At the RPBE//r2SCAN+rVV10 level, the ligand transfer F* + AlCl3 → Cl* + AlFCl2, which hands Cl to a top Hf atom (originally bonded to 6 F) on (100) surface of HfF4 (1.52 nm² cell) (remark: not checked against measurements) shows an E_ads of the reactant prior to reaction (more negative = stronger binding) of -0.39 eV, a ΔEr from isolated reactants to desorbed products of 0.14 eV, a reaction energy before product desorption, relative to the separated reactants of -0.25 eV and an energy of the desorbed gaseous product relative to its adsorbed state of 0.39 eV.

At the r2SCAN+rVV10 on rev-vdW-DF2 geometries level, an ordered monolayer of the phosphonic acid C6H7O3P (R-PO(OH)2 → RPO3* + H2, R = phenyl) on bare Au(111) surface (4.58 molecules per nm², 2 per cell) (remark: not checked against measurements; without the herringbone reconstruction) shows a ΔE_rxn per molecule (vs uncoated surface + gas, negative if favourable) of 0.78 eV and a work function of the surface without the monolayer of 5.29 eV.

According to DFT (r2SCAN), a F–Al defect pair (F(O)–Al(Si)) in disilicon dinitride oxide (Cmc21) (charge 0, C1 symmetry) has an average distance between the defect Al atom and 3 neighboring N atoms of 1.792 Å, a fluorine–silicon bond distance in the defect center of 1.700 Å and a total spin moment m_spin of 0 μ_B.

According to DD-PBE0 on HSE06 geometries, a F–Al defect pair (F(i)–Al(Zr)) in monoclinic zirconia (P21/c) (charge -1, spin 1/2, about C1 symmetry) (remark: this charge is never the stable one) has a sum of Al atomic spin populations of 0.00 electrons, a sum of F atomic spin populations of 0.00 electrons, a sum of O atomic spin populations of 1.03 electrons and a sum of Zr atomic spin populations of -0.04 electrons.

According to r2SCAN+rVV10, a surface Ta atom (bonded to 10 Ta, and to Cl of the adsorbate; level with the adsorbate-free surface's top heavy atom; one of 4 alike) beside the adsorbed product of the step BCl3 → BCl2* + Cl* on bare Ta(110) (coverage 0.81 per nm²) (remark: the product may have lower forms) has a smallest bonded Ta–Ta distance of 2.73 Å, a Ta-Ta bond length (max) of 3.48 Å and a Ta–Cl bond length to the adsorbate of 2.52 Å.

According to r2SCAN+rVV10, the reaction B-N + CH3OH → B-OCH3 + H-N of one molecule with one B-N bond in H-containing amorphous SiBCN (8 at.% H, simulated as Si28B24N54C8H10) (at one 1.43 Å bond picked as typical, with the attacked B bonded to 2 N and 1 C, and the leaving N to 2 B and 1 Si at angles of 107° and 120° to the bond, in the product) (remark: the glass is a bond-switching model; other bonds change too; the attacked bond doesn't fully break) has a distance between the attacked B and the leaving N of 1.68 Å, a distance between the attacked B and the O of the molecule of 1.56 Å, an O–H distance (O from the molecule, H the transferred atom) of 2.28 Å and a N(leaving)–H(transferred) distance of 1.02 Å.

At the HSE06 on r2SCAN geometries level, ZnO (P63mc) with Ge on 2.08% of the Zn sites (8.8×10²⁰ cm⁻³) (periodic array of neutral dopants, at the undoped r2SCAN lattice, site symmetry 3m, no spin-orbit coupling) (remark: not checked against measurements) shows an EF relative to the CB edge (undoped host, rigid bands, equal number of added electrons) of 1.443 eV and a N(EF) of the undoped host with rigid bands filled to the same electron concentration of 2.5e+21 per eV per cm³.

At the RPBE on rescaled r2SCAN geometries level, a free-standing (100) slab, 0.69 nm thick, of niobium arsenide (I41md) (4 atomic layers, with 2.4 N atoms/nm² adsorbed in an ordered layer on the top face, 300 K, current along [010]) (remark: not checked against measurements; functionals differ widely on its moments) shows a ballistic-limit G/W of 2.24 G₀/nm, a G_ballistic/A of 0.248 ×10¹⁵ S/m², a ballistic G/A as a fraction of the bulk value of 4.63, a conductivity relative to bulk at the same constant relaxation time of 1.55, a majority-spin fraction of the ballistic conductance of 38 % and a G_bal/G_bal,clean along the same crystal direction of 0.529.